| Formula | Space group | System | Theory | Remark | Result |
|---|---|---|---|---|---|
| trigonal InZr6Sn16RuO48 | P-31m | - | r2SCAN meta-GGA | - | ΔEf -2.2 eV atom⁻¹ |
| Ta3BC2 | Cmcm | (010) surface | r2SCAN meta-GGA | - | specific surface energy 1.6 J m-2 |
| tetragonal MnScN | P4/nmm | - | r2SCAN meta-GGA | - | calculated E_gap 0.0 eV |
| orthorhombic Hf2Zn2GeSi (103) surface | Pmn21 | - | r2SCAN meta-GGA | - | specific surface energy 1.4 J m-2 |
| BaOs2As2 | I4/mmm | - | r2SCAN meta-GGA | - | ΔEf -0.5 eV atom⁻¹ |
| rhombohedral K2NbSe2 (0001) surface | R3m | - | r²SCAN+rVV10 | - | specific surface energy 0.4 J m-2 |
| cubic HfAs2O7 | Pa-3 | - | r2SCAN meta-GGA | - | density ρ 4.34 g/cm^3; energy above the lowest-energy combination of other phases 41 meV per atom; cohesive energy Ec 5.23 eV atom⁻¹ |
| Mg3(PO4)2 | Cmce | - | r2SCAN meta-GGA | - | net spin moment 0.0 μ_B/atom |
| tetragonal Zn3Al6SiP4Se8 | I-42m | - | the study of doping limits (r²SCAN, against HSE06's band edges) | - | n-type dopability limit below the conduction-band minimum (CBM) 0.67 eV; p-type pinning level E_pin − E_VBM 0.98 eV; minimum of the electron and hole doping limits 0.67 eV |
| CsK2Sb | Fm-3m | - | r²SCAN+rVV10 | - | atomic volume 39 A^3/atom |
| Ga5Ti6O16 | R-3m | - | r2SCAN meta-GGA | - | atomic volume 12 A^3/atom |
| triclinic TcTe7S4O27F | P1 | - | r²SCAN+rVV10 | - | density ρ 4.60 g/cm^3; energy above the lowest-energy combination of other phases 45 meV per atom; cohesive energy Ec 4.14 eV atom⁻¹ |
| triclinic Cs4Li4Cu2Ga2Se5S3 | P1 | - | DD-RSH-CAM with spin-orbit coupling | - | calculated E_gap 4.2 eV |
| monoclinic Mg15V2O18 | C2/m | - | r²SCAN+U | - | bulk elastic modulus 162 GPa |
| Li2Zr3N4 | P63mc | - | r2SCAN meta-GGA | - | net spin moment 0.0 μ_B/atom |
| tetragonal Sr5Rh2Bi | I4/mcm | - | r2SCAN meta-GGA | - | ΔEf -0.5 eV atom⁻¹ |
| tetragonal Ba2GaHfO5F | I4mm | - | HSE06 hybrid DFT | - | calculated Eg (direct) 5.50 eV; calculated band-gap energy (incl. SOC) 5.51 eV |
| monoclinic Sr3NiCu2 | C2/m | - | r2SCAN meta-GGA | - | net spin moment 0.0 μ_B/atom |
| tetragonal Cs2PdAuI5 (100) surface | P4/mmm | - | r2SCAN meta-GGA | perhaps lowered by a distortion | specific surface energy 0.1 J m-2 |
| tetragonal HfCoGa5 (113) surface | P4/mmm | spin-unpolarized | r2SCAN meta-GGA | - | electron work function 4.3 eV |
| orthorhombic BaLa9Ge2S8 | Pmma | - | r2SCAN meta-GGA | - | shear modulus 41 GPa; Young's modulus (Y) 103 GPa |
| orthorhombic Ag3Ga2Te5 | Imm2 | - | r2SCAN meta-GGA | - | net spin moment 0.0 μ_B/atom |
| Li2HfO3 | C2/c | neutral O vacancy, O-rich | r2SCAN meta-GGA | - | E_form 7.2 eV |
| trigonal Sr9O6N2 | P-31m | - | HSE06 hybrid DFT | - | calculated Eg (direct) 1.30 eV; calculated band-gap energy (incl. SOC) 1.05 eV; density ρ 4.66 g/cm^3; energy above the lowest-energy combination of other phases 61 meV per atom |
| trigonal ordered Ge0.75Si0.25 (01-11) surface | P3m1 | - | r2SCAN meta-GGA | may be polar | specific surface energy 1.2 J m-2 |
| cubic Zn6PtO8 | Fm-3m | - | the study of doping limits (r²SCAN, against HSE06's band edges) | - | p-type pinning level E_pin − E_VBM 0.85 eV; n-type dopability limit below the conduction-band minimum (CBM) 0.91 eV; minimum of the electron and hole doping limits 0.85 eV |
| Y2Cu2O2(OH)SeS | R3m | - | r²SCAN+D4 | - | bulk elastic modulus 84 GPa |
| LiPd4 | I4/m | (121) surface | r2SCAN meta-GGA | - | electron work function 4.8 eV |
| Na11TlRh6F36 | P3 | - | r2SCAN meta-GGA | the magnetic order is undecided | net spin moment 0.0 μ_B/atom |
| orthorhombic Ga2TiO5 | Pnma | - | r2SCAN meta-GGA | - | ΔEf -2.5 eV atom⁻¹ |
| double perovskite NaBa2OsO6 | - | neutral point defect Va_O, O-rich growth conditions | r2SCAN meta-GGA | - | E_form 2.3 eV |
| tetragonal CuZn2AlSe4 | I-42m | - | HSE06 hybrid DFT | - | calculated E_gap 2.2 eV |